Computed values

rev-vdW-DF2 gives Sn_Ti in C49-TiSi2(021) (Si termination, site depth 1.0 Å) (axes a < c < b, Sn relaxes off the site) (remark: the real surface would probably be partly covered by its own adatoms; metastable, as the impurity lies lower away from the site) a height of Sn above the clean surface's top atoms of 1.09 Å, a displacement of Sn from the lattice site of 2.14 Å, a distance from Sn to the nearest Si of 2.77 Å, a Bader charge of Sn of 0.42 e and a largest displacement of a host atom of 0.21 Å.